{"formula": "a-InGaZnO4 at a low density of 5.24 g/cm³", "case": "O atom (bonded to 2 In and 1 Ga; 2.98 Å from the defect) at interstitial H (charge -1; as H on metal; nearest metals Zn at 1.8 Å, In at 1.9 Å, In at 2.8 Å, Ga at 2.8 Å and In at 3.1 Å)", "xc": "r2SCAN meta-GGA", "remark": "such values missed their lab check; a learned potential made the glass; usually not the lowest form at this charge", "¹⁷O C_Q [MHz]": 4.66, "EFG asymmetry parameter η": 0.66}
{"formula": "SnF4(001) facet", "case": "reaction Sn(SCH3)2* + F* + CH3SH(g) → Sn(SCH3)3* + HF(g) at a top Sn atom (originally bonded to 6 F), 1.65 nm² surface cell", "xc": "HSE06-D3(BJ)//r²SCAN+rVV10", "remark": "not checked against measurements; a state may be metastable", "reaction energy of the ligand's uptake [eV]": 0.07}
{"formula": "amorphous hydrogenated silicon carbide (a-SiC:H) containing 42 at.% hydrogen (Si40C44H60 model)", "case": "reaction Si-CH3 + NH3 → Si-NH2 + CH4 of one molecule with one Si-CH3 bond, for cleavage of one typical Si–C bond of length 1.89 Å, Si center bound to 4 C, departing C bound to 3 H and 1 Si, angles at C of 104°, 109° and 122° to the bond", "xc": "r²SCAN on r²SCAN+rVV10 geometries", "remark": "the same calculation in r2SCAN+rVV10 missed its lab check on reaction energies; the glass is a bond-switching model", "ΔE_rxn (vs. free molecule + empty glass, by-product removed to the gas phase, negative = favourable) [eV]": -0.80}
{"formula": "bare TiN(100)", "case": "tricarbonyl(trimethylenemethane)ruthenium adsorbed on a full inhibitor layer of pyridine (bound by pyridine → C5H4N* + ½ H2; 4.5 per nm²), 1.78 nm² cell", "xc": "r²SCAN+rVV10", "remark": "not checked against measurements; its electronic state is in doubt", "adsorption energy for molecular (undissociated) adsorption, negative if favorable [eV]": -0.42}
{"formula": "CCHCCHO(ads) → CCHCCO(ads) + H(ads) on the Ru(10-15) surface", "xc": "RPBE//rev-vdW-DF2", "reaction barrier measured from the adsorbed reactant [eV]": 1.20}
{"formula": "IrCl(CO)3 adsorbate on the Al/Ir-terminated IrAl(110) facet", "xc": "RPBE//rev-vdW-DF2", "remark": "the same calculation in rev-vdW-DF2 missed its lab check on binding energies; some starts fell apart, so it may be short-lived", "harmonic free energy of adsorption at 10 Pa and 200 °C [eV]": 0.12, "harmonic free energy of adsorption at 10 Pa and 300 °C [eV]": 0.42, "harmonic free energy of adsorption at 10 Pa and 400 °C [eV]": 0.73}
{"formula": "amorphous In-Ga-Zn oxide (In:Ga:Zn = 1:4:1)", "case": "O atom (bonded to 3 Ga at 1.79 to 2.08 Å), defect-free, quenched sample 1", "xc": "r²SCAN with semicore states", "remark": "such values missed their lab check; a learned potential made the glass", "¹⁷O C_Q [MHz]": 4.35}
{"formula": "Mo–Lu pair (neutral atoms, isolated)", "case": "lowest electronic state found, unrestricted calculation", "xc": "scalar-relativistic Hartree-Fock", "remark": "unlike r2SCAN's", "number of spin-up minus spin-down electrons with the atoms 1.6 Å apart": 3, "number of spin-up minus spin-down electrons with the atoms 2.2 Å apart": 5}
{"formula": "TiC", "sg": "Fm-3m", "case": "randomly placed C vacancies, 2.9 per 100 lattice sites, or 6% of the C sites", "xc": "DFT (PBEsol)", "typical nearest-neighbour C–C separation [Å]": 3.02, "typical nearest-neighbor distance from C to Ti [Å]": 2.12, "typical nearest-neighbour Ti–Ti separation [Å]": 2.98}
{"formula": "wurtzite ZnO", "sg": "P63mc", "case": "interstitial N, net spin 0 μB at charge +3 and 1 μB at charge +2", "xc": "r2SCAN meta-GGA", "remark": "the same atoms are lower as another defect; a lower electronic state was found; one charge is never the lowest (negative U); one charge would lose its carrier to a band; from an extrapolated curve; such values missed their lab check", "Franck–Condon relaxation energy in charge state +2 after a vertical transition from charge state +3 [eV]": 1.27, "Huang–Rhys factor S for relaxation in charge state +2 from the geometry of charge state +3": 49}
{"formula": "the reaction CH3C(CH2)N* + O* → CH3C(CH)N* + OH* on W(110)", "xc": "r²SCAN+rVV10//rev-vdW-DF2", "remark": "the same calculation in rev-vdW-DF2 missed its lab check", "activation barrier with respect to the separately adsorbed reactants [eV]": 1.33}
{"formula": "4H-carborundum", "case": "boron at the carbon position (B_C), at the k site of C, total magnetic moment 1 μ_B for q = 0 and 0 μ_B for q = -1", "xc": "DD-r²SCAN", "remark": "the carrier changes its orbital on the way; such barriers missed their lab check, and real ones can be far lower", "ΔE_b for h⁺ capture (Marcus), initial charge state -1 [eV]": 0.08}
{"formula": "a free-standing (011) film of 8 cation layers cut from polar orthorhombic (Pca21) ZrO2", "case": "polar axis c, with 1 H2O taken up on each face per 38 Å² cell", "xc": "r²SCAN+rVV10", "remark": "not checked against measurements; it may have no barrier to the lower form; sensitive to the arrangement of H; only metastable; the k-mesh can miss a band edge", "EA (bulk band edge, positive polar face) [eV]": 1.54, "electron affinity χ of the negatively poled surface, referenced to the bulk conduction band minimum [eV]": 3.47}
{"formula": "gaseous MoCp2(OH)", "case": "name: bis(cyclopentadienyl)(hydroxo)molybdenum", "xc": "B2GP-PLYP-D3(BJ)//ωB97X-D3(BJ)", "remark": "not checked against measurements", "ionisation energy (vertical) [eV]": 5.57, "IE_ad [eV]": 5.45, "adiabatic electron affinity (AEA) [eV]": 0.87, "VDE of the anion [eV]": 1.14}
{"formula": "beta-magnesium silver antimonide", "case": "r2SCAN-optimized geometry", "xc": "r²SCAN + SOC", "areal ballistic conductance for transport normal to the (001) plane [×10¹⁵ S/m²]": 0.0929, "areal ballistic conductance for transport normal to the (100) plane [×10¹⁵ S/m²]": 0.0977, "areal ballistic conductance for transport normal to the (110) plane [×10¹⁵ S/m²]": 0.108, "areal ballistic conductance for transport normal to the (101) plane [×10¹⁵ S/m²]": 0.104, "areal ballistic conductance for transport normal to the (111) plane [×10¹⁵ S/m²]": 0.110}
{"formula": "gaseous SiBr4", "case": "name: silicon tetrabromide", "xc": "ωB97M-V without VV10//ωB97X-D3(BJ)", "dipole moment [D]": 0.00, "rotationally averaged electronic polarisability in the static limit [Å3]": 16.1}
{"formula": "the reaction SiH3CH3* → SiH2CH3* + H* on Si-terminated ZrSi2(021) (axes c < a < b)", "xc": "rev-vdW-DF2", "remark": "this method missed its lab check; DFT didn't follow the whole path", "reaction barrier measured from the adsorbed reactant [eV]": 0.22, "transition-state energy referenced to the vapor-phase reactant [eV]": -0.25}
{"formula": "electron-attachment-induced fragmentation of vapor-phase BH2Br into BHBr⁻ and neutral H", "xc": "PBE0-D3(BJ)//ωB97X-D3(BJ)", "remark": "not checked against measurements", "thermodynamic threshold (T = 0 K) [eV]": 3.53}
{"formula": "gaseous NbO(NH2)3", "case": "name: triamidooxoniobium", "xc": "B2GP-PLYP-D3(BJ)//ωB97X-D3(BJ)", "remark": "not checked against measurements; a structure keeps a stray imaginary mode; spin-contaminated", "ionisation energy (vertical) [eV]": 8.82}
{"formula": "the aqueous reaction Si(NH2)3(NHSi(NH2)3) + H2O → Si(NH2)4 + Si(OH)(NH2)3", "case": "undissociated molecules at 1 mol/L in pure water, no explicit solvent", "xc": "ωB97M-V/SMD//B3LYP-D4", "remark": "checked against only a few measurements", "change in Gibbs energy on reaction at 25 °C [kJ/mol]": -43.6, "reaction energy (electronic, no ZPE or thermal corrections) [kJ/mol]": -26.8}
{"formula": "zinc-blende GeSi", "case": "lead at the silicon position (Pb_Si), ordered structure, neutral charge state, defect concentration 1×10²⁰ cm⁻³", "xc": "HSE06 (partly with r²SCAN force constants) + T-matrix and Boltzmann transport", "remark": "the same calculation in r2SCAN missed its lab check; the real, disordered material conducts heat much less well", "mean phonon relaxation rate due to defect scattering at 0.5 THz [ns⁻¹]": 0.069, "mean phonon relaxation rate due to defect scattering at 1 THz [ns⁻¹]": 2.1, "mean phonon relaxation rate due to defect scattering at 1.5 THz [ns⁻¹]": 98, "mean phonon relaxation rate due to defect scattering at 2 THz [ns⁻¹]": 110, "mean phonon relaxation rate due to defect scattering at 3 THz [ns⁻¹]": 52, "mean phonon relaxation rate due to defect scattering at 4 THz [ns⁻¹]": 54}
{"formula": "heavily aluminum-doped GaAs (F-43m, 1.4×10²¹ dopant atoms/cm³ on 6.25% of the gallium sites)", "case": "non-SOC calculation, ordered array of neutral impurities, host at its undoped r2SCAN lattice constants", "xc": "r2SCAN meta-GGA", "remark": "the same calculation in HSE06 missed its lab check", "calculated change in the gap between the host-like VBM and CBM on doping [eV]": 0.098}
{"formula": "bare Mo(110) surface", "case": "reaction [C4H7O]* + Mo(CO)6 → [C4H7O]Mo(CO)5* + CO at a full inhibitor layer of butanal (bound by butanal → C4H7O* + ½ H2; 5.9 per nm²), less one molecule per cell,, lateral cell area 1.54 nm², under 10 Pa of gas", "xc": "transition-state theory on rev-vdW-DF2//r²SCAN+rVV10", "remark": "not checked against measurements; a higher saddle may lie on the way; an unconfirmed saddle; the separated products may be too high; with estimated vibrations", "log10(net TOF / s⁻¹) at 150 °C, without competing reactions": -31.3, "log10(net TOF / s⁻¹) at 250 °C, without competing reactions": -26.0, "log10(net TOF / s⁻¹) at 350 °C, without competing reactions": -22.4}
{"formula": "wurtzite CoO(0001) with 5.7 bridging OH per nm² (a model of cobalt's native oxide)", "case": "reaction [C4H9S]* + Hf(NMe2)4 → NMe2* + [C4H9S]Hf(NMe2)3 (Hf(NMe2)4 = tetrakis(dimethylamido)hafnium) at a full inhibitor layer of butanethiol (bound by BuSH + OH* → C4H9S* + H2O; 5.7 per nm²), 1.40 nm² cell", "xc": "rev-vdW-DF2//r²SCAN+rVV10", "remark": "not checked against measurements; from a constrained structure, not a true saddle; this method nearly closes the oxide's gap", "ΔE_TS (vs. separated reactants) [eV]": 7.92, "activation energy from the adsorbed state [eV]": 8.42}
{"formula": "boron monophosphide", "sg": "F-43m", "case": "slip by 1/2[1-10] on the (110) plane", "xc": "HSE06 on r²SCAN geometries", "remark": "not checked against measurements", "unstable stacking fault energy γ_usf with relaxation only normal to the slip plane [mJ/m²]": 5168}
{"formula": "complex between the products MoO2Br and SiBr(NH2)3 of the gas-phase reaction of MoO2Br2 with Si(NH2)3", "case": "doublet; second reactant: a molecular model of a K centre, which is a threefold Si with an unpaired electron; surface modeled: silicon nitride", "xc": "ωB97M-V//ωB97X-D3(BJ)", "remark": "not checked against measurements", "relative enthalpy ΔH at 298 K (isolated reactants taken as zero) [kJ/mol]": -256.7}
{"formula": "SO2F2 → SO2F + F (gas phase)", "xc": "r²SCAN-D4//ωB97X-D3(BJ)", "remark": "not checked against measurements", "0 K bond dissociation energy [eV]": 4.36}
{"formula": "wurtzite aluminium nitride", "case": "hydrogen–zinc complex (H_i–Zn_Al), charge 0, atom: Zn with 1 H at 1.78 Å and 4 N at 1.94 to 2.43 Å, part of the defect", "xc": "r²SCAN ΔSCF", "remark": "such values missed their lab check, which had only other elements", "Zn 2p BE shift referenced to the zinc-on-aluminum defect with charge -1 [eV]": 1.35, "initial-state term of ΔE_B(Zn 2p) (reference: Zn on the Al site, defect charge -1) [eV]": 1.56, "final-state contribution to the Zn 2p core-level shift relative to Zn on the Al site in charge state -1 [eV]": -0.21}
{"formula": "amorphous In-Ga-Zn-O (In:Ga:Zn = 3:1:2)", "case": "O atom (bonded to 1 In, 1 Ga and 2 Zn at 1.95 to 2.18 Å), quenched, defect-free, sample ID 6", "xc": "LAK on r²SCAN geometries", "remark": "such values missed their lab check; a learned potential made the glass", "¹⁷O C_Q [MHz]": 0.69}
{"formula": "CH2NH2(ads) → CHNH2(ads) + H(ads) on NiSi(111) with mixed Ni/Si termination", "xc": "RPBE//rev-vdW-DF2", "reaction barrier measured from the adsorbed reactant [eV]": 1.25}
{"formula": "extra Mg atom in fluorosilicate glass (SiOF) with 7% F", "case": "defect charge +2, E_F at mid-gap, mean over cells (lowest-energy site in each)", "xc": "DD-PBE0 on r²SCAN geometries", "remark": "not checked against measurements; the glass is a bond-switching model", "solution energy (atomic Mg reference) [eV]": -2.87}
{"formula": "elemental silicon-I", "case": "substitutional silver (Ag_Si), charge -1, spin 1, about C3v symmetry, nucleus: Si with 4 Si at 2.36 Å, 5.94 Å from the atom with the most spin, mean of 6 alike", "xc": "PBEsol on HSE06 geometries", "remark": "the ground state is unsure", "net unpaired spin inside the atomic Voronoi polyhedron [electrons]": 0.034}